Task: estimate the r²SCAN with semicore states result for a Zn atom (bonded to 4 O at 1.93 to 2.03 Å) in amorphous Ga-Zn oxide (Ga:Zn = 1:1) (defect-free, quenched sample 8) (remark: such values missed their lab check; a learned potential made the glass).
Answer: ⁶⁷Zn NMR quadrupolar coupling parameter C_Q 22.4 MHz

Q: What does r2SCAN give for a Zn atom (with a share of the trapped electrons; neighbours O at 1.89, 1.89 and 1.93 Å; nearest metal Zn at 2.85 Å; 2.54 Å from the defect) at an O vacancy (charge 0; the missing O was bonded to 1 In and 3 Zn; nearest metals Zn at 1.5 Å, In at 1.9 Å, Zn at 2.3 Å, Zn at 2.5 Å and Zn at 3.7 Å) in amorphous In-Ga-Zn-O (In:Ga:Zn = 2:1:2) (remark: such values missed their lab check; a learned potential made the glass)?
A: The ⁶⁷Zn NMR quadrupolar coupling parameter C_Q is 49.0 MHz and the EFG asymmetry parameter η is 0.34.

Task: estimate the HSE06 on r²SCAN geometries result for a Zn atom (bonded to 4 O; 3.09 Å from the defect) at interstitial H (charge +1; as a hydroxyl; nearest metals Zn at 2.2 Å, Zn at 2.5 Å, In at 2.7 Å, In at 2.8 Å and Zn at 2.8 Å) in amorphous In-Zn-O with In:Zn = 1:3 (remark: such values missed their lab check; a learned potential made the glass).
Answer: ⁶⁷Zn NMR quadrupolar coupling parameter C_Q -19.5 MHz

Q: What does r2SCAN give for a Zn atom (bonded to 4 O; 3.90 Å from the defect) at an O vacancy with one H 4.2 Å away (charge -1; as H on metal; the missing O was bonded to 2 In and 2 Zn; the metals nearest to the vacant site are In at 1.6 Å, Zn at 2.0 Å, Zn at 2.5 Å, In at 3.1 Å and Zn at 3.3 Å) in amorphous In-Zn oxide (In:Zn = 1:2) (remark: such values missed their lab check; a learned potential made the glass; it may ionize in a larger cell; metals trap two of the electrons, and in HSE06 such forms are almost never as stable as charge +1)?
A: The ⁶⁷Zn NMR quadrupolar coupling parameter C_Q is 16.7 MHz and the EFG asymmetry parameter η is 0.85.

Task: estimate the r2SCAN result for a Zn atom (bonded to 4 O; 3.52 Å from the defect) at interstitial H (charge -1; as H on metal; nearest metals In at 1.8 Å, Zn at 2.1 Å, Ga at 2.7 Å, Zn at 3.1 Å and Ga at 3.5 Å) in amorphous In-Ga-Zn-O (In:Ga:Zn = 3:2:1) (remark: such values missed their lab check; a learned potential made the glass; usually not the lowest form at this charge).
Answer: ⁶⁷Zn NMR quadrupolar coupling parameter C_Q 23.5 MHz and EFG asymmetry parameter η 0.35

Task: estimate the r2SCAN result for a Zn atom (bonded to 4 O; 3.67 Å from the defect) at an O vacancy holding one H (charge -1; as H on metal; the missing O was bonded to 2 Ga and 1 Zn; nearest metals Ga at 1.5 Å, Ga at 1.5 Å, Zn at 2.0 Å, Zn at 3.8 Å and In at 3.8 Å) in InGaZnO₄ in the amorphous state (remark: such values missed their lab check; a learned potential made the glass; metals trap two of the electrons, and in HSE06 such forms are almost never as stable as charge +1).
Answer: ⁶⁷Zn NMR quadrupolar coupling parameter C_Q 30.3 MHz and EFG asymmetry parameter η 0.69

Q: What does HSE06 on r²SCAN geometries give for a Zn atom (bonded to 4 O; 3.27 Å from the defect) at interstitial H (charge -1; as a hydroxyl; nearest metals Ga at 2.4 Å, Ga at 2.4 Å, In at 3.0 Å, In at 3.0 Å and Zn at 3.3 Å) in amorphous In-Ga-Zn-O (In:Ga:Zn = 3:1:1) (remark: such values missed their lab check; a learned potential made the glass; metals trap two of the electrons, and in HSE06 such forms are almost never as stable as charge +1; includes a lasting rearrangement of the glass)?
A: The ⁶⁷Zn NMR quadrupolar coupling parameter C_Q is -8.3 MHz.

Q: What does r²SCAN with semicore states give for a Zn atom (bonded to 4 O at 1.92 to 2.10 Å) in amorphous In-Ga-Zn oxide (In:Ga:Zn = 1:3:6) (defect-free, quenched sample 8) (remark: such values missed their lab check; a learned potential made the glass)?
A: The ⁶⁷Zn NMR quadrupolar coupling parameter C_Q is 21.7 MHz.

Task: estimate the HSE06 on r²SCAN geometries result for a Zn atom (bonded to 4 O; 3.64 Å from the defect) at an O vacancy with one H 2.6 Å away (charge -1; as H on metal; the missing O was bonded to 1 Ga and 2 Zn; the metals nearest to the vacant site are Zn at 1.4 Å, Zn at 1.5 Å, Zn at 1.8 Å, Ga at 2.5 Å and Zn at 2.9 Å) in amorphous Ga-Zn-O with Ga:Zn = 1:5 (remark: such values missed their lab check; a learned potential made the glass; it may ionize in a larger cell; metals trap two of the electrons, and in HSE06 such forms are almost never as stable as charge +1).
Answer: ⁶⁷Zn NMR quadrupolar coupling parameter C_Q 29.4 MHz

Task: estimate the HSE06 on r²SCAN geometries result for a Zn atom (bonded to 4 O; 3.54 Å from the defect) at interstitial H (charge -1; as H on metal; nearest metals Zn at 1.6 Å, Zn at 1.6 Å, Ga at 3.0 Å, Zn at 3.5 Å and Zn at 3.6 Å) in amorphous Ga-Zn-O with Ga:Zn = 1:2 (remark: such values missed their lab check; a learned potential made the glass; usually not the lowest form at this charge; includes a lasting rearrangement of the glass; the sign means little, as η is near 1).
Answer: ⁶⁷Zn NMR quadrupolar coupling parameter C_Q -17.3 MHz

Task: estimate the HSE06 on r²SCAN geometries result for a Zn atom (bonded to 4 O; 3.84 Å from the defect) at an O vacancy holding two H (charge +2; as one H on metal and a hydroxyl; the missing O was bonded to 2 Ga and 2 Zn; nearest metals Zn at 1.5 Å, Ga at 1.9 Å, Zn at 2.2 Å, Ga at 2.3 Å and Ga at 3.3 Å) in amorphous In-Ga-Zn oxide (In:Ga:Zn = 1:3:2) (remark: such values missed their lab check; a learned potential made the glass; the sign means little, as η is near 1).
Answer: ⁶⁷Zn NMR quadrupolar coupling parameter C_Q -31.1 MHz

Task: estimate the HSE06 on r²SCAN geometries result for a Zn atom (bonded to 4 O; 3.72 Å from the defect) at interstitial H (charge +1; as a hydroxyl; nearest metals Zn at 2.5 Å, In at 2.5 Å, In at 2.8 Å, In at 2.9 Å and Ga at 2.9 Å) in amorphous In-Ga-Zn-O (In:Ga:Zn = 3:1:2) (remark: such values missed their lab check; a learned potential made the glass).
Answer: ⁶⁷Zn NMR quadrupolar coupling parameter C_Q 29.3 MHz

Task: estimate the LAK on r²SCAN geometries result for a Zn atom (bonded to 4 O; 3.83 Å from the defect) at interstitial H (charge -1; as H on metal; nearest metals In at 1.9 Å, In at 2.0 Å, In at 3.0 Å, Zn at 3.5 Å and Zn at 3.6 Å) in amorphous In-Ga-Zn oxide (In:Ga:Zn = 2:1:3) (remark: such values missed their lab check; a learned potential made the glass; usually not the lowest form at this charge; includes a lasting rearrangement of the glass).
Answer: ⁶⁷Zn NMR quadrupolar coupling parameter C_Q 40.6 MHz

Task: estimate the LAK on r²SCAN geometries result for a Zn atom (bonded to 4 O at 1.89 to 2.06 Å) in amorphous In-Ga-Zn oxide (In:Ga:Zn = 4:1:1) (defect-free, quenched sample 7) (remark: such values missed their lab check; a learned potential made the glass).
Answer: ⁶⁷Zn NMR quadrupolar coupling parameter C_Q 24.1 MHz

Task: estimate the LAK on r²SCAN geometries result for a Zn atom (bonded to 4 O; 3.75 Å from the defect) at an O vacancy (charge +2; the missing O was bonded to 4 In; nearest metals In at 2.2 Å, In at 2.3 Å, In at 2.4 Å, In at 2.8 Å and Zn at 3.2 Å) in amorphous In-Zn-O with In:Zn = 1:1 (remark: such values missed their lab check; a learned potential made the glass).
Answer: ⁶⁷Zn NMR quadrupolar coupling parameter C_Q 18.5 MHz

Q: What does r²SCAN with semicore states give for a Zn atom (bonded to 5 O at 1.99 to 2.14 Å) in amorphous In-Zn-O with In:Zn = 1:5 (defect-free quenched configuration #4) (remark: such values missed their lab check; a learned potential made the glass)?
A: The ⁶⁷Zn NMR quadrupolar coupling parameter C_Q is -9.6 MHz.

Task: estimate the r2SCAN result for a Zn atom (bonded to 4 O; 2.41 Å from the defect) at interstitial H (charge -1; as a hydroxyl; nearest metals Zn at 2.4 Å, Zn at 2.5 Å, Zn at 2.6 Å, Zn at 2.7 Å and In at 2.8 Å) in amorphous In-Ga-Zn-O (In:Ga:Zn = 1:1:2) (remark: such values missed their lab check; a learned potential made the glass; it may ionize in a larger cell; metals trap two of the electrons, and in HSE06 such forms are almost never as stable as charge +1).
Answer: ⁶⁷Zn NMR quadrupolar coupling parameter C_Q -30.8 MHz and EFG asymmetry parameter η 0.32

Q: What does LAK on r²SCAN geometries give for a Zn atom (bonded to 4 O at 1.91 to 2.04 Å) in amorphous In-Ga-Zn oxide (In:Ga:Zn = 2:3:1) (defect-free, quenched sample 4) (remark: such values missed their lab check; a learned potential made the glass)?
A: The ⁶⁷Zn NMR quadrupolar coupling parameter C_Q is 20.4 MHz.

Task: estimate the r²SCAN with semicore states result for a Zn atom (bonded to 4 O at 1.94 to 2.05 Å) in amorphous Ga-Zn-O with Ga:Zn = 2:1 (defect-free quenched configuration #5) (remark: such values missed their lab check; a learned potential made the glass).
Answer: ⁶⁷Zn NMR quadrupolar coupling parameter C_Q -22.1 MHz

Task: estimate the r²SCAN with semicore states result for a Zn atom (bonded to 4 O at 1.92 to 2.04 Å) in amorphous In-Zn-O with In:Zn = 2:1 (defect-free quenched configuration #5) (remark: such values missed their lab check; a learned potential made the glass).
Answer: ⁶⁷Zn NMR quadrupolar coupling parameter C_Q 18.7 MHz

Q: What does LAK on r²SCAN geometries give for a Zn atom (bonded to 5 O at 1.98 to 2.21 Å) in amorphous In-Ga-Zn-O (In:Ga:Zn = 5:1:6) (defect-free quenched configuration #5) (remark: such values missed their lab check; a learned potential made the glass)?
A: The ⁶⁷Zn NMR quadrupolar coupling parameter C_Q is -18.7 MHz.

Q: What does HSE06 on r²SCAN geometries give for a Zn atom (bonded to 4 O; to 3 O without the defect; 2.44 Å from the defect) at an O vacancy holding two H (charge +2; as one H on metal and a hydroxyl; the missing O was bonded to 3 Ga; nearest metals Ga at 1.8 Å, Ga at 1.8 Å, Ga at 2.5 Å, Ga at 3.3 Å and Ga at 3.4 Å) in amorphous Ga-Zn oxide (Ga:Zn = 5:1) (remark: such values missed their lab check; a learned potential made the glass)?
A: The ⁶⁷Zn NMR quadrupolar coupling parameter C_Q is 30.8 MHz.

Q: What does r²SCAN with semicore states give for a Zn atom (bonded to 4 O at 1.94 to 2.09 Å) in amorphous In-Ga-Zn oxide (In:Ga:Zn = 1:2:1) (defect-free, quenched sample 5) (remark: such values missed their lab check; a learned potential made the glass)?
A: The ⁶⁷Zn NMR quadrupolar coupling parameter C_Q is -19.1 MHz.

Task: estimate the HSE06 on r²SCAN geometries result for a Zn atom (bonded to 4 O; 3.01 Å from the defect) at interstitial H (charge -1; as H on metal; nearest metals In at 1.8 Å, In at 1.9 Å, Zn at 2.7 Å, Zn at 3.0 Å and In at 3.2 Å) in amorphous In-Ga-Zn-O (In:Ga:Zn = 2:1:1) (remark: such values missed their lab check; a learned potential made the glass; usually not the lowest form at this charge).
Answer: ⁶⁷Zn NMR quadrupolar coupling parameter C_Q 23.3 MHz